PBE+rVV10L run on HfTaTe₄ (P2/m) finished: density of states within about 0.2 eV of the Fermi level = 0.492 states/eV per atom
r²SCAN run on CsI₃(001) slab (Pnma), 15.1 Å film finished: electron affinity = 4.0 eV
r²SCAN run on B27 SiTi(100) slab, 9.8 Å film finished: density of states within about 0.2 eV of the Fermi level = 0.511 states/eV per atom
LDA run on HfSSe (P3m1) finished: calculated smallest direct gap = 1.400 eV
PBEsol run on C40 Si₂V(0001) slab, 6.3 Å film finished: magnetic moment = 0.3 μB/atom
LDA run on R8 Ge (R3̄), Mn at a substitutional site (site 1 of 2), under +2.4% of biaxial strain in the (0001) plane, 12.5% Mn finished: density of states within about 0.4 eV of the Fermi level = 0.486 states/eV per atom, net spin moment of the cell = 0.000 μB, largest spin moment on one atom = 0.000 μB
PBEsol run on Al₆CoNiRu₄ (Cmmm) finished: magnetic moment = 0.0 μB/atom
rev-vdW-DF2 run on Mo₂S₃Se (P3m1) finished: lattice constant a = 3.200 Å, lattice constant c = 12.51 Å
HSE06 run on Mg₆S₃SeTe₂ (Pmm2), neutral S-on-Te antisite (site 2 of 2), 24-atom cell finished: calculated widest gap near the Fermi level = 2.575 eV, calculated gap between filled and empty levels = 2.575 eV
PBE+D3(BJ) run on NbWS2Se2 (Cm), sheet, 1 layer (remark: doubtful) finished: work function = 5.4 eV
PBE run on Sr2TiSnO6 (I4/m) finished: density = 5.624 g/cm³, mean distance to the nearest neighbour = 2.114 Å, lattice constant a = 5.647 Å, lattice constant c = 8.107 Å, mean distance from Ti to its 6 nearest neighbours = 1.975 Å, mean distance from Sn to its 6 nearest neighbours = 2.075 Å
PBEsol run on Mg2Zn3O5 (Cm), Au substituting for Mg (site 2 of 2), 16.7% Au finished: net spin moment of the cell = 0.926 μB, largest spin moment on one atom = 0.298 μB
rev-vdW-DF2 run on Al₂As₃Ga₂N (C2) finished: hole mass (harmonic mean over directions) = 0.110 m_e
PBEsol run on InGaSc2O6 (R3) finished: formation energy = -2.7 eV/atom
r2SCAN+rVV10 run on Ba₂O₉SrTi₃ (P4mm), neutral Ti vacancy (site 3 of 3), 30-atom cell finished: net spin moment of the cell = 3.948 μB, largest spin moment on one atom = 0.489 μB
PW91 run on Br₄Cl₂Mg₃, free-standing 2D crystal finished: electron affinity = 2.6 eV